Calculated properties

ZnH⁻ + CF3 channel of dissociative attachment to ZnH(CF3) in the gas phase
functional: CCSD(T)//ωB97X-D3(BJ)
remark: not checked against measurements
thermodynamic threshold energy at 0 K: 2.47 eV

the gas-phase dissociative ionization e⁻ + GeMe3(vinyl) → GeMe3 + C2H3⁺ + 2 e⁻
functional: CCSD(T)//ωB97X-D3(BJ)
remark: not checked against measurements
thermodynamic threshold energy at 0 K: 12.47 eV

gas-phase dissociative ionization e⁻ + EtCHO → CH3CHCHO⁺ + H + 2 e⁻, parent molecule: propanal
functional: B2GP-PLYP-D3(BJ)//ωB97X-D3(BJ)
remark: this method's mean absolute error is over its lab check's limit
thermodynamic threshold energy at 0 K: 12.44 eV

the gas-phase ion-pair formation e⁻ + C2H3Cl → C2H3⁺ + Cl⁻ + e⁻, parent molecule: chloroethylene
functional: PBE0-D3(BJ)//ωB97X-D3(BJ)
remark: not checked against measurements
thermodynamic threshold energy at 0 K: 9.21 eV

electron-capture-induced dissociation of vapor-phase B(OH2) into H2O and B⁻
functional: ωB97M-V//ωB97X-D3(BJ)
remark: not checked against measurements; the neutral has a lower form
thermodynamic threshold energy at 0 K: -0.09 eV

the gas-phase ion-pair formation e⁻ + Si2F6 → SiF3SiF2⁺ + F⁻ + e⁻, parent molecule: hexafluorodisilane
functional: r2SCAN-D4//ωB97X-D3(BJ)
remark: not checked against measurements
thermodynamic threshold energy at 0 K: 11.76 eV

e + RuF2(NH2) → NH2 + RuF2+ + 2e (dissociative ionization, gas phase)
functional: r2SCAN-D4//ωB97X-D3(BJ)
remark: not checked against measurements; a ground state's spin is unsure
thermodynamic threshold energy at 0 K: 12.37 eV

gas-phase dissociative ionization e⁻ + CuCp(PH3) → Cu(PH3)⁺ + Cp + 2 e⁻
functional: PBE0-D3(BJ)//ωB97X-D3(BJ)
remark: not checked against measurements
thermodynamic threshold energy at 0 K: 9.36 eV

the gas-phase ion-pair formation e⁻ + MoCp2(OH)2 → MoCp(OH)2⁺ + Cp⁻ + e⁻
functional: r2SCAN-D4//ωB97X-D3(BJ)
remark: not checked against measurements; a ground state's spin is unsure
thermodynamic threshold energy at 0 K: 6.92 eV

NH2⁻ formation from gaseous AlH(NH2)2 by electron-induced ion-pair dissociation, leaving AlH(NH2)⁺
functional: ωB97M-V//ωB97X-D3(BJ)
remark: not checked against measurements
thermodynamic threshold energy at 0 K: 10.72 eV

the gas-phase ion-pair formation e⁻ + SiMeF → SiMe⁺ + F⁻ + e⁻
functional: B2GP-PLYP-D3(BJ)//ωB97X-D3(BJ)
remark: not checked against measurements
thermodynamic threshold energy at 0 K: 9.86 eV

gas-phase dissociative ionization e⁻ + InCl2(SMe) → InCl(SMe) + Cl⁺ + 2 e⁻
functional: PBE0-D3(BJ)//ωB97X-D3(BJ)
remark: not checked against measurements
thermodynamic threshold energy at 0 K: 16.68 eV

the gas-phase ion-pair formation e⁻ + MoO2I2 → MoOI2⁺ + O⁻ + e⁻
functional: CCSD(T)//ωB97X-D3(BJ)
remark: not checked against measurements; some of this molecule's thresholds have a large triples correction
thermodynamic threshold energy at 0 K: 13.26 eV

dissociative electron attachment to gas-phase Hf(SiCl3)Cl3 forming SiCl3⁻ and HfCl3
functional: r2SCAN-D4//ωB97X-D3(BJ)
remark: not checked against measurements
thermodynamic threshold energy at 0 K: -0.10 eV

gas-phase dissociative ionization e⁻ + Ga(hfac) → Ga⁺ + hfac + 2 e⁻, hfac: hexafluoroacetylacetonato
functional: r2SCAN-D4//ωB97X-D3(BJ)
remark: not checked against measurements
thermodynamic threshold energy at 0 K: 10.77 eV

appearance of Br⁺ from gaseous SeBr4 under electron impact (co-products: SeBr3 + 2 e⁻)
functional: PBE0-D3(BJ)//ωB97X-D3(BJ)
remark: not checked against measurements
thermodynamic threshold energy at 0 K: 13.01 eV

dissociative electron capture by gaseous GeH(SiH3) to give Ge(SiH3)⁻ and atomic hydrogen
functional: PBE0-D3(BJ)//ωB97X-D3(BJ)
remark: not checked against measurements
thermodynamic threshold energy at 0 K: 1.09 eV

the gas-phase ion-pair formation e⁻ + CF3CN → CF3C⁻ + N⁺ + e⁻, parent molecule: trifluoroacetonitrile
functional: B2GP-PLYP-D3(BJ)//ωB97X-D3(BJ)
remark: not checked against measurements
thermodynamic threshold energy at 0 K: 21.20 eV

the gas-phase dissociative ionization e⁻ + RuMeCl2 → RuCl2 + CH3⁺ + 2 e⁻
functional: PBE0-D3(BJ)//ωB97X-D3(BJ)
remark: not checked against measurements
thermodynamic threshold energy at 0 K: 11.90 eV

the gas-phase dissociative ionization e⁻ + GeCl2(py) → GeCl2⁺ + pyridine + 2 e⁻, py: pyridine
functional: B2GP-PLYP-D3(BJ)//ωB97X-D3(BJ)
remark: not checked against measurements
thermodynamic threshold energy at 0 K: 11.14 eV

gas-phase dissociative electron attachment e⁻ + EtNH2 → NHEt⁻ + H, parent molecule: ethylamine
functional: r2SCAN-D4//ωB97X-D3(BJ)
remark: not checked against measurements
thermodynamic threshold energy at 0 K: 3.57 eV

dissociative electron attachment to gas-phase Si3Cl8 yielding Cl⁻ and SiCl3SiCl2SiCl2, parent molecule: octachlorotrisilane
functional: B2GP-PLYP-D3(BJ)//ωB97X-D3(BJ)
remark: not checked against measurements
thermodynamic threshold energy at 0 K: 0.98 eV

gas-phase ion-pair dissociation e⁻ + GeBrI2 → GeI2⁺ + Br⁻ + e⁻
functional: B2GP-PLYP-D3(BJ)//ωB97X-D3(BJ)
remark: not checked against measurements
thermodynamic threshold energy at 0 K: 7.31 eV

appearance of H⁺ from gaseous WH3 under electron impact (co-products: WH2 + 2 e⁻)
functional: CCSD(T)//ωB97X-D3(BJ)
remark: not checked against measurements
thermodynamic threshold energy at 0 K: 16.47 eV

the gas-phase dissociative electron attachment e⁻ + FeF(CO)2 → FeF(CO)⁻ + CO
functional: r2SCAN-D4//ωB97X-D3(BJ)
remark: not checked against measurements; a ground state's spin is unsure
thermodynamic threshold energy at 0 K: -0.25 eV

VO(g) + e⁻ → V⁻(g) + O(g)
functional: ωB97M-V//ωB97X-D3(BJ)
remark: not checked against measurements; unsure, as CCSD(T) disagrees
thermodynamic threshold energy at 0 K: 5.60 eV

e + TaF3(NH2) → NH2 + TaF3+ + 2e (dissociative ionization, gas phase)
functional: ωB97M-V//ωB97X-D3(BJ)
remark: not checked against measurements
thermodynamic threshold energy at 0 K: 11.95 eV

gas-phase dissociative electron attachment e⁻ + Si(NEt2)2 → Si(NEt2)⁻ + NEt2
functional: r2SCAN-D4//ωB97X-D3(BJ)
remark: not checked against measurements; a ground state's spin is unsure
thermodynamic threshold energy at 0 K: 2.87 eV

the gas-phase dissociative ionization e⁻ + Zn(SiMe3)2 → Zn(SiMe3) + SiMe3⁺ + 2 e⁻
functional: ωB97M-V//ωB97X-D3(BJ)
remark: not checked against measurements
thermodynamic threshold energy at 0 K: 8.82 eV

gas-phase dissociative ionization e⁻ + InMe(OSiMe3) → In(OSiMe3) + CH3⁺ + 2 e⁻
functional: ωB97M-V//ωB97X-D3(BJ)
remark: not checked against measurements
thermodynamic threshold energy at 0 K: 10.30 eV

gas-phase dissociative electron attachment e⁻ + CrO2H(OiPr) → CrO2H⁻ + OiPr
functional: PBE0-D3(BJ)//ωB97X-D3(BJ)
remark: not checked against measurements; the double hybrid and the other functionals disagree
thermodynamic threshold energy at 0 K: 0.41 eV

the gas-phase dissociative electron attachment e⁻ + MoOBr3 → MoOBr2⁻ + Br
functional: CCSD(T)//ωB97X-D3(BJ)
remark: not checked against measurements; some of this molecule's thresholds have a large triples correction
thermodynamic threshold energy at 0 K: 0.48 eV